First-principles data

tetragonal Pt$_2$TiSc (P4/mmm) by PET-OMat-S (machine-learned potential) (remark: doubtful: the cell is unstable against strain in DFT) -> bulk modulus 142 GPa
NiFe5 (P2/m) by PBEsol (remark: doubtful) -> bulk modulus 215 GPa
monoclinic Ca6STeSe4 (C2/m) by PBEsol -> bulk modulus 51 GPa
rhombohedral TaSc$_6$O$_{12}$ (R$\bar{3}$) by MACE-MPA-0 (machine-learned potential) -> bulk modulus 160 GPa